DFT results

Calculations on Cu$_3$RuY$_4$ (P4/mmm) with LDA yield an electronic density of states near the Fermi level (within about 0.2 eV) of 0.625 states/eV per atom.
With HSE06, we obtain for In$_2$O$_3$ (C2/m) a computed bandgap of 2.1 eV. As measured, In2O3 (cubic bixbyite, Ia-3) has an optical gap of 3.75 eV.